Relaxed structures from a DFT study of interstitial N at the threading edge (a-type) dislocation in GaN (P63mc)

They can include metastable forms and reference structures, such as a clean host or a free molecule. Learned potentials proposed many of the starting structures, and made any amorphous part.

The defect in the dipole's cell (Ga340N341, net moment 1 μB), relaxed in r2SCAN:
681
Lattice="27.1075 0 -0.0001 1.6682 27.6389 -0.0003 0 0 10.3674" pbc="T T T"
Ga 19.447 0.139 0.002
Ga 22.797 0.16 0.004
Ga 16.066 0.3 0.002
Ga 26.218 0.362 0.007
Ga 12.659 0.531 0.001
Ga 2.52 0.553 0.006
Ga 5.914 0.708 0.004
Ga 9.272 0.703 0.003
Ga 17.825 2.927 -0.001
Ga 21.128 2.876 0.001
Ga 24.445 2.934 0.002
Ga 0.717 3.099 0.003
Ga 14.473 3.083 -0.001
Ga 4.138 3.299 0.003
Ga 11.062 3.304 -0.001
Ga 7.603 3.471 0.003
Ga 22.764 5.626 -0.001
Ga 21.158 8.386 -0.001
Ga 24.286 8.415 0
Ga 27.393 8.529 0.001
Ga 3.323 8.733 0.001
Ga 22.703 11.177 -0.001
Ga 25.755 11.266 0.001
Ga 1.659 11.456 0
Ga 24.205 14.006 -0.001
Ga 27.209 14.185 0.001
Ga 3.072 14.447 0
Ga 25.662 16.902 0.004
Ga 1.526 17.163 0.004
Ga 4.562 17.334 0.003
Ga 7.638 17.402 0.001
Ga 10.716 17.366 -0.001
Ga 24.065 19.602 0.01
Ga 27.001 19.877 0.007
Ga 2.956 20.052 0.008
Ga 6.067 20.15 0.004
Ga 9.194 20.167 0.001
Ga 24.982 22.487 0.016
Ga 28.256 22.707 0.012
Ga 4.385 22.847 0.006
Ga 7.612 22.913 0.003
Ga 10.83 22.896 0
Ga 22.794 24.96 0.005
Ga 26.298 25.259 0.012
Ga 2.591 25.458 0.008
Ga 5.938 25.598 0.005
Ga 9.246 25.642 0.002
Ga 12.551 25.575 -0.001
N 21.158 8.393 1.949
N 24.287 8.421 1.95
N 18.038 8.451 1.948
N 27.396 8.54 1.949
N 14.951 8.588 1.946
N 3.329 8.752 1.94
N 11.933 8.795 1.936
N 6.156 9.156 1.891
N 9.115 9.185 1.887
N 19.645 11.219 1.939
N 22.7 11.192 1.941
N 25.746 11.283 1.942
N 16.619 11.354 1.94
N 1.646 11.477 1.941
N 13.623 11.543 1.937
N 4.581 11.783 1.925
N 10.69 11.819 1.922
N 7.633 11.922 1.918
N 21.181 13.985 1.928
N 24.195 14.028 1.933
N 18.19 14.122 1.933
N 27.191 14.208 1.94
N 15.2 14.304 1.935
N 3.052 14.47 1.938
N 12.225 14.521 1.933
N 6.095 14.627 1.934
N 9.178 14.642 1.932
N 22.666 16.767 1.911
N 19.75 16.891 1.919
N 25.65 16.924 1.936
N 16.762 17.061 1.929
N 1.512 17.185 1.943
N 4.553 17.349 1.943
N 13.77 17.254 1.937
N 7.637 17.413 1.941
N 10.723 17.38 1.939
N 24.077 19.607 1.93
N 18.369 19.79 1.912
N 21.273 19.824 1.903
N 27.004 19.891 1.945
N 15.378 19.983 1.934
N 2.956 20.06 1.949
N 12.308 20.112 1.943
N 6.067 20.153 1.948
N 9.195 20.171 1.946
N 17.286 22.617 1.943
N 19.45 0.112 1.973
N 22.79 0.128 1.976
N 16.076 0.261 1.969
N 26.214 0.324 1.971
N 2.518 0.518 1.969
N 12.664 0.497 1.966
N 5.914 0.685 1.973
N 9.273 0.682 1.972
N 17.826 2.904 1.965
N 21.126 2.857 1.966
N 24.441 2.909 1.967
N 0.717 3.066 1.967
N 14.476 3.053 1.965
N 4.138 3.264 1.971
N 11.064 3.27 1.969
N 7.603 3.46 1.984
N 19.52 5.624 1.959
N 22.763 5.617 1.96
N 16.265 5.709 1.96
N 26.034 5.69 1.962
N 2.258 5.85 1.965
N 12.957 5.872 1.963
N 5.682 6.119 1.976
N 9.54 6.15 1.974
N 20.65 22.125 1.97
N 24.966 22.478 1.971
N 28.244 22.693 1.964
N 4.382 22.835 1.959
N 14.052 22.791 1.951
N 7.612 22.904 1.957
N 10.832 22.889 1.954
N 22.787 24.926 1.988
N 19.344 25.063 1.97
N 26.298 25.221 1.976
N 2.591 25.426 1.967
N 15.902 25.374 1.961
N 5.938 25.576 1.965
N 9.247 25.624 1.964
N 12.553 25.555 1.962
N 21.567 21.122 2.362
Ga 19.467 1.979 2.594
Ga 22.787 1.993 2.595
Ga 16.122 2.116 2.592
Ga 26.167 2.16 2.598
Ga 12.725 2.338 2.596
Ga 2.466 2.353 2.6
Ga 5.898 2.54 2.602
Ga 9.303 2.539 2.6
Ga 21.138 4.707 2.593
Ga 17.872 4.755 2.592
Ga 24.413 4.756 2.594
Ga 0.63 4.899 2.596
Ga 14.571 4.896 2.591
Ga 4.025 5.095 2.601
Ga 11.185 5.108 2.597
Ga 7.597 5.321 2.638
Ga 19.579 7.469 2.593
Ga 22.731 7.461 2.594
Ga 25.883 7.53 2.595
Ga 16.445 7.552 2.592
Ga 1.896 7.672 2.597
Ga 13.351 7.698 2.593
Ga 4.926 7.88 2.597
Ga 10.341 7.907 2.593
Ga 21.166 10.23 2.592
Ga 18.092 10.291 2.591
Ga 24.251 10.259 2.593
Ga 15.056 10.433 2.59
Ga 27.312 10.38 2.594
Ga 3.218 10.59 2.592
Ga 12.059 10.635 2.587
Ga 6.139 10.948 2.589
Ga 9.139 10.97 2.587
Ga 19.65 13.047 2.587
Ga 22.701 13.018 2.589
Ga 25.744 13.115 2.591
Ga 16.639 13.195 2.585
Ga 1.644 13.315 2.591
Ga 13.645 13.385 2.586
Ga 4.612 13.594 2.592
Ga 10.672 13.628 2.589
Ga 7.64 13.718 2.591
Ga 21.178 15.793 2.584
Ga 24.208 15.845 2.582
Ga 18.195 15.956 2.573
Ga 27.207 16.039 2.593
Ga 15.208 16.143 2.583
Ga 3.076 16.296 2.594
Ga 12.213 16.346 2.588
Ga 6.11 16.443 2.593
Ga 9.172 16.459 2.591
Ga 22.663 18.551 2.557
Ga 19.766 18.703 2.558
Ga 25.621 18.741 2.6
Ga 16.813 18.892 2.58
Ga 1.475 19.018 2.597
Ga 13.806 19.087 2.586
Ga 4.535 19.176 2.595
Ga 7.635 19.239 2.593
Ga 10.737 19.207 2.59
Ga 18.778 21.56 2.559
Ga 26.695 21.698 2.6
Ga 15.607 21.803 2.576
Ga 2.801 21.883 2.595
Ga 12.413 21.941 2.587
Ga 6.014 21.983 2.593
Ga 9.217 22.002 2.591
Ga 21.018 24.096 2.582
Ga 24.647 24.274 2.613
Ga 17.529 24.426 2.587
Ga 28.058 24.51 2.6
Ga 14.179 24.621 2.587
Ga 4.3 24.665 2.595
Ga 7.601 24.739 2.593
Ga 10.881 24.724 2.591
Ga 22.784 26.839 2.597
Ga 19.402 26.95 2.582
Ga 26.219 27.054 2.6
Ga 15.982 27.207 2.592
Ga 2.525 27.255 2.599
Ga 5.915 27.416 2.597
Ga 12.598 27.397 2.593
Ga 9.259 27.469 2.595
Ga 7.644 8.441 2.717
Ga 23.598 21.306 2.703
N 16.454 7.546 4.538
N 19.582 7.466 4.541
N 22.731 7.46 4.542
N 25.877 7.528 4.54
N 1.88 7.664 4.535
N 13.371 7.685 4.532
N 4.895 7.856 4.525
N 10.379 7.88 4.521
N 7.648 8.148 4.511
N 21.165 10.217 4.534
N 24.256 10.244 4.535
N 18.087 10.274 4.533
N 15.049 10.411 4.532
N 27.322 10.36 4.535
N 3.23 10.57 4.53
N 12.052 10.615 4.527
N 6.157 10.904 4.507
N 9.127 10.929 4.503
N 19.64 13.023 4.525
N 22.707 12.996 4.527
N 25.766 13.086 4.529
N 16.62 13.165 4.526
N 1.667 13.291 4.532
N 13.629 13.362 4.528
N 4.632 13.569 4.524
N 10.658 13.604 4.521
N 7.643 13.696 4.518
N 21.177 15.758 4.513
N 24.237 15.799 4.514
N 18.168 15.911 4.51
N 27.229 16.014 4.531
N 15.196 16.123 4.526
N 3.094 16.275 4.533
N 12.202 16.327 4.528
N 6.118 16.428 4.53
N 9.169 16.443 4.529
N 22.693 18.472 4.467
N 19.767 18.63 4.476
N 25.631 18.714 4.528
N 16.837 18.883 4.522
N 1.483 19 4.54
N 13.811 19.072 4.531
N 4.54 19.165 4.54
N 7.637 19.231 4.538
N 10.738 19.197 4.536
N 18.858 21.59 4.517
N 15.628 21.802 4.536
N 12.421 21.942 4.543
N 6.016 21.987 4.548
N 9.221 22.005 4.546
N 20.993 24.175 4.545
N 19.467 2.006 4.56
N 22.793 2.02 4.561
N 16.115 2.156 4.555
N 26.169 2.194 4.559
N 2.468 2.387 4.562
N 12.723 2.37 4.559
N 5.9 2.564 4.571
N 9.301 2.561 4.57
N 21.14 4.721 4.552
N 17.875 4.77 4.551
N 24.413 4.774 4.553
N 0.625 4.923 4.554
N 14.575 4.918 4.551
N 4.021 5.123 4.563
N 11.19 5.133 4.56
N 7.602 5.331 4.595
N 23.575 21.344 4.587
N 26.704 21.705 4.557
N 2.805 21.888 4.552
N 24.633 24.322 4.578
N 17.536 24.459 4.552
N 28.053 24.539 4.564
N 14.183 24.637 4.551
N 4.299 24.686 4.558
N 10.884 24.738 4.552
N 7.603 24.754 4.555
N 22.787 26.871 4.572
N 19.387 27.02 4.551
N 26.221 27.094 4.565
N 15.979 27.243 4.556
N 2.526 27.291 4.561
N 5.917 27.443 4.562
N 12.597 27.42 4.559
N 9.26 27.49 4.561
Ga 19.449 0.152 5.188
Ga 22.801 0.168 5.189
Ga 16.057 0.32 5.186
Ga 26.218 0.361 5.191
Ga 12.658 0.532 5.186
Ga 2.52 0.552 5.19
Ga 5.914 0.707 5.188
Ga 9.273 0.702 5.186
Ga 17.824 2.931 5.183
Ga 21.129 2.88 5.184
Ga 24.447 2.937 5.185
Ga 0.718 3.098 5.187
Ga 14.47 3.089 5.182
Ga 4.138 3.298 5.186
Ga 11.062 3.305 5.183
Ga 7.603 3.471 5.187
Ga 19.522 5.632 5.181
Ga 22.764 5.627 5.182
Ga 16.268 5.718 5.178
Ga 26.033 5.703 5.181
Ga 2.252 5.864 5.178
Ga 12.961 5.885 5.173
Ga 5.683 6.146 5.174
Ga 9.535 6.181 5.17
Ga 18.039 8.44 5.182
Ga 21.158 8.385 5.183
Ga 24.287 8.413 5.184
Ga 27.395 8.527 5.185
Ga 14.956 8.572 5.181
Ga 3.323 8.733 5.184
Ga 11.943 8.774 5.18
Ga 6.191 9.101 5.163
Ga 9.088 9.13 5.159
Ga 19.64 11.198 5.182
Ga 22.704 11.173 5.183
Ga 16.608 11.328 5.18
Ga 25.758 11.261 5.185
Ga 1.659 11.456 5.183
Ga 13.615 11.52 5.178
Ga 4.604 11.755 5.178
Ga 10.672 11.791 5.175
Ga 7.635 11.897 5.175
Ga 21.18 13.949 5.181
Ga 24.215 13.99 5.184
Ga 18.17 14.081 5.177
Ga 27.211 14.185 5.184
Ga 15.186 14.28 5.178
Ga 3.074 14.447 5.184
Ga 12.208 14.498 5.18
Ga 6.105 14.611 5.182
Ga 9.173 14.626 5.18
Ga 22.703 16.688 5.182
Ga 19.713 16.795 5.175
Ga 25.666 16.903 5.185
Ga 16.753 17.039 5.178
Ga 1.528 17.164 5.187
Ga 13.759 17.234 5.18
Ga 4.563 17.335 5.186
Ga 7.639 17.402 5.184
Ga 10.717 17.366 5.183
Ga 24.065 19.618 5.167
Ga 18.411 19.776 5.186
Ga 26.999 19.877 5.191
Ga 15.392 19.967 5.182
Ga 2.955 20.052 5.19
Ga 6.068 20.15 5.188
Ga 12.314 20.102 5.183
Ga 9.197 20.166 5.185
Ga 24.955 22.475 5.183
Ga 17.286 22.631 5.185
Ga 28.243 22.704 5.185
Ga 4.382 22.846 5.188
Ga 14.061 22.796 5.181
Ga 7.614 22.912 5.186
Ga 10.837 22.895 5.183
Ga 22.814 24.99 5.208
Ga 19.289 25.199 5.2
Ga 26.297 25.258 5.199
Ga 15.894 25.408 5.186
Ga 2.589 25.456 5.192
Ga 5.938 25.597 5.188
Ga 9.248 25.641 5.186
Ga 12.553 25.573 5.184
Ga 21.286 19.312 5.337
Ga 20.413 22.5 5.309
N 12.658 0.503 7.15
N 17.824 2.912 7.149
N 21.128 2.863 7.149
N 14.468 3.065 7.148
N 19.52 5.626 7.142
N 22.765 5.618 7.143
N 16.263 5.711 7.143
N 26.036 5.69 7.145
N 2.259 5.849 7.149
N 12.953 5.876 7.146
N 18.037 8.449 7.132
N 21.158 8.391 7.133
N 24.288 8.419 7.133
N 27.398 8.537 7.132
N 14.949 8.587 7.13
N 3.33 8.751 7.124
N 11.932 8.796 7.119
N 6.156 9.156 7.075
N 9.114 9.186 7.07
N 19.644 11.212 7.123
N 22.701 11.185 7.124
N 16.614 11.346 7.123
N 25.751 11.274 7.126
N 1.648 11.474 7.124
N 13.622 11.543 7.121
N 4.582 11.783 7.109
N 10.689 11.82 7.105
N 7.633 11.922 7.102
N 21.181 13.967 7.113
N 24.206 14.005 7.117
N 18.178 14.1 7.115
N 27.196 14.201 7.122
N 15.197 14.303 7.119
N 3.054 14.469 7.121
N 12.223 14.521 7.117
N 6.095 14.627 7.117
N 9.178 14.642 7.116
N 22.697 16.71 7.101
N 19.713 16.824 7.1
N 25.66 16.906 7.118
N 16.758 17.06 7.115
N 1.517 17.183 7.127
N 4.556 17.348 7.126
N 13.766 17.254 7.12
N 7.638 17.413 7.125
N 10.721 17.38 7.123
N 21.27 19.541 7.13
N 24.097 19.555 7.086
N 18.379 19.799 7.102
N 27.015 19.891 7.133
N 15.375 19.985 7.119
N 2.962 20.061 7.132
N 12.307 20.112 7.126
N 6.069 20.154 7.132
N 9.195 20.171 7.13
N 20.447 22.439 7.134
N 25.03 22.5 7.135
N 17.26 22.622 7.122
N 28.268 22.702 7.139
N 4.389 22.838 7.141
N 14.045 22.793 7.132
N 7.614 22.905 7.139
N 10.831 22.889 7.137
N 15.89 25.385 7.144
N 5.939 25.578 7.149
N 9.246 25.625 7.147
N 12.55 25.557 7.145
N 19.447 0.131 7.158
N 22.793 0.138 7.16
N 16.056 0.298 7.152
N 26.216 0.326 7.154
N 2.519 0.52 7.153
N 5.914 0.686 7.156
N 9.271 0.683 7.155
N 24.443 2.911 7.151
N 0.718 3.066 7.151
N 4.138 3.264 7.155
N 11.061 3.273 7.153
N 7.602 3.461 7.168
N 5.682 6.119 7.16
N 9.538 6.152 7.157
N 22.786 24.953 7.18
N 19.289 25.183 7.16
N 26.299 25.226 7.162
N 2.593 25.43 7.151
Ga 18.826 21.596 7.75
Ga 19.469 1.99 7.778
Ga 22.789 1.998 7.78
Ga 16.112 2.137 7.779
Ga 26.168 2.161 7.782
Ga 12.721 2.343 7.78
Ga 2.467 2.354 7.784
Ga 5.898 2.54 7.786
Ga 9.302 2.54 7.784
Ga 21.139 4.711 7.777
Ga 17.872 4.76 7.776
Ga 24.414 4.757 7.778
Ga 0.63 4.899 7.779
Ga 14.567 4.903 7.776
Ga 4.025 5.095 7.785
Ga 11.183 5.109 7.781
Ga 7.596 5.321 7.822
Ga 19.579 7.47 7.777
Ga 22.732 7.461 7.778
Ga 25.884 7.529 7.779
Ga 16.444 7.553 7.776
Ga 1.897 7.671 7.781
Ga 13.349 7.699 7.777
Ga 4.927 7.88 7.781
Ga 10.341 7.908 7.776
Ga 21.166 10.227 7.776
Ga 18.09 10.289 7.775
Ga 24.252 10.255 7.778
Ga 15.053 10.43 7.774
Ga 27.315 10.375 7.779
Ga 3.22 10.588 7.775
Ga 12.057 10.635 7.771
Ga 6.139 10.947 7.773
Ga 9.139 10.97 7.771
Ga 19.646 13.04 7.771
Ga 22.703 13.011 7.774
Ga 25.753 13.103 7.777
Ga 16.63 13.184 7.771
Ga 1.649 13.311 7.775
Ga 13.642 13.385 7.77
Ga 4.614 13.593 7.776
Ga 10.671 13.628 7.773
Ga 7.64 13.718 7.774
Ga 21.176 15.781 7.763
Ga 24.224 15.817 7.778
Ga 18.176 15.929 7.77
Ga 27.218 16.029 7.777
Ga 15.204 16.144 7.768
Ga 3.08 16.294 7.778
Ga 12.211 16.346 7.773
Ga 6.111 16.443 7.777
Ga 9.172 16.458 7.775
Ga 22.673 18.506 7.784
Ga 19.762 18.654 7.77
Ga 25.647 18.714 7.784
Ga 16.822 18.902 7.763
Ga 1.486 19.015 7.782
Ga 13.806 19.088 7.771
Ga 4.539 19.175 7.779
Ga 7.636 19.238 7.777
Ga 10.736 19.207 7.774
Ga 26.75 21.706 7.79
Ga 15.605 21.809 7.763
Ga 2.816 21.885 7.779
Ga 12.411 21.942 7.769
Ga 6.018 21.983 7.776
Ga 9.217 22.002 7.774
Ga 20.955 24.144 7.791
Ga 24.64 24.283 7.798
Ga 17.526 24.436 7.764
Ga 28.062 24.516 7.783
Ga 14.176 24.622 7.77
Ga 4.302 24.667 7.779
Ga 7.602 24.739 7.777
Ga 10.88 24.725 7.774
Ga 22.782 26.85 7.782
Ga 19.378 27.006 7.785
Ga 26.219 27.058 7.784
Ga 15.977 27.217 7.776
Ga 2.526 27.258 7.783
Ga 5.915 27.417 7.78
Ga 12.597 27.399 7.776
Ga 9.258 27.47 7.779
Ga 7.644 8.441 7.901
Ga 23.842 21.231 7.883
N 19.467 1.999 9.745
N 22.791 2.015 9.746
N 16.118 2.147 9.744
N 26.169 2.194 9.743
N 2.467 2.388 9.746
N 12.723 2.37 9.744
N 21.14 4.719 9.737
N 17.875 4.768 9.736
N 24.412 4.773 9.737
N 0.625 4.924 9.738
N 14.576 4.915 9.736
N 4.021 5.124 9.747
N 11.19 5.133 9.744
N 16.454 7.545 9.722
N 19.582 7.466 9.725
N 22.73 7.46 9.726
N 25.876 7.529 9.725
N 1.879 7.665 9.72
N 13.372 7.684 9.716
N 4.895 7.856 9.709
N 10.379 7.88 9.704
N 7.648 8.149 9.694
N 21.165 10.217 9.719
N 24.255 10.246 9.72
N 18.087 10.274 9.717
N 15.05 10.411 9.716
N 27.319 10.363 9.72
N 3.229 10.57 9.714
N 12.052 10.614 9.711
N 6.156 10.904 9.691
N 9.127 10.929 9.687
N 19.641 13.025 9.71
N 22.705 12.999 9.712
N 25.758 13.094 9.716
N 16.622 13.166 9.712
N 1.665 13.291 9.716
N 13.629 13.361 9.712
N 4.631 13.569 9.708
N 10.657 13.604 9.705
N 7.642 13.696 9.702
N 21.171 15.765 9.695
N 24.215 15.821 9.711
N 18.177 15.917 9.708
N 27.226 16.013 9.716
N 15.193 16.12 9.71
N 3.093 16.274 9.717
N 12.2 16.326 9.712
N 6.117 16.427 9.714
N 9.168 16.443 9.712
N 22.644 18.531 9.705
N 19.765 18.641 9.697
N 25.631 18.71 9.714
N 16.811 18.874 9.704
N 1.485 18.999 9.724
N 13.8 19.071 9.716
N 4.54 19.165 9.724
N 7.636 19.23 9.722
N 10.733 19.196 9.719
N 23.67 21.329 9.706
N 18.731 21.599 9.702
N 26.727 21.711 9.746
N 15.589 21.807 9.725
N 2.812 21.888 9.736
N 12.407 21.942 9.727
N 6.017 21.987 9.732
N 9.216 22.005 9.73
N 17.525 24.464 9.735
N 28.057 24.54 9.747
N 14.177 24.641 9.736
N 4.3 24.687 9.742
N 10.881 24.739 9.736
N 7.602 24.755 9.738
N 26.221 27.095 9.748
N 15.978 27.245 9.741
N 2.527 27.292 9.745
N 5.917 27.444 9.746
N 12.596 27.423 9.743
N 9.259 27.491 9.744
N 5.9 2.565 9.755
N 9.301 2.562 9.754
N 7.602 5.332 9.779
N 20.985 24.092 9.775
N 24.636 24.32 9.762
N 22.782 26.856 9.759
N 19.392 26.988 9.757
Ga 21.267 19.789 10.165
Ga 20.624 22.143 10.179
Ga 6.191 9.101 10.346
Ga 9.088 9.13 10.342
Ga 19.73 16.846 10.346
Ga 18.389 19.783 10.333
Ga 17.262 22.634 10.344
Ga 19.522 5.631 10.365
Ga 16.269 5.717 10.362
Ga 26.032 5.703 10.365
Ga 2.252 5.864 10.362
Ga 12.962 5.883 10.357
Ga 5.683 6.146 10.358
Ga 9.535 6.181 10.354
Ga 18.04 8.44 10.366
Ga 14.956 8.571 10.365
Ga 11.943 8.773 10.364
Ga 19.641 11.201 10.365
Ga 16.609 11.329 10.364
Ga 13.615 11.519 10.362
Ga 4.604 11.755 10.362
Ga 10.672 11.791 10.359
Ga 7.635 11.897 10.358
Ga 21.178 13.962 10.36
Ga 18.174 14.09 10.36
Ga 15.186 14.279 10.36
Ga 12.208 14.498 10.363
Ga 6.104 14.61 10.366
Ga 9.172 14.626 10.364
Ga 22.668 16.747 10.352
Ga 16.753 17.039 10.354
Ga 13.758 17.234 10.363
Ga 15.38 19.97 10.359
Ga 12.307 20.103 10.366
Ga 14.044 22.8 10.362
Ga 19.321 25.115 10.361
Ga 15.896 25.408 10.364
